| compound | symmetry | system | theory | remark | ⁹³Nb isotropic hyperfine coupling constant [MHz] |
|---|---|---|---|---|---|
| monoclinic ZrO₂ | - | Nb–Si defect pair (Nb_Zr–Si_Zr), charge 0, spin 1/2, about C1 symmetry, nucleus: Nb with 7 O at 2.00 to 2.51 Å, part of the defect and with the most spin | PBEsol on HSE06 geometries | transition-metal guests' couplings missed their lab check; much of the isotropic part may be the PAW potential's error; the PAW potential put a test molecule's isotropic part far off; the orbital term is left out, and may be large | -127 |
| m-HfO₂ | - | Nb–Sr defect pair (Nb_Hf–Sr_Hf), charge -2, spin 1/2, about C1 symmetry, nucleus: Nb with 7 O at 1.93 to 2.32 Å, part of the defect and with the most spin | PBEsol on HSE06 geometries | transition-metal guests' couplings missed their lab check; much of the isotropic part may be the PAW potential's error; the PAW potential put a test molecule's isotropic part far off; the orbital term is left out, and may be large | -145 |
| zinc-blende Si₀.₅Ge₀.₅ | F4̄3m | substitutional Nb on the Si site, an ordered alloy, charge -1, spin 1, about Td symmetry, nucleus: Nb with 4 Ge at 2.53 Å, part of the defect and with the most spin | PBEsol on HSE06 geometries | transition-metal guests' couplings missed their lab check; much of the isotropic part may be the PAW potential's error; the PAW potential put a test molecule's isotropic part far off; the orbital term is left out, and may be large | 11.9 |